crystal & system & method & result \\
\hline
Cl-covered Si(111) & reaction GeCl2(g) + Cl* → GeCl3* (insertion in a surface bond) at a surface Si atom, 1.15 nm² cell & r2SCAN+rVV10 & length of the new Ge-Si bond in the product 2.61 Å; length of the new Ge-Cl bond in the product 2.15 Å \\
clean Si(001)-2×1, with one As atom in the nearest like top site that isn't bonded to the site & reaction GeH4(g) → GeH3* + H* (dissociative adsorption) at the two atoms of one dimer (bare Si and bare Si), 2.36 nm² cell & r2SCAN+rVV10 & length of the new Ge-Si bond in the product 2.37 Å; length of the new H-Si bond in the product 1.49 Å \\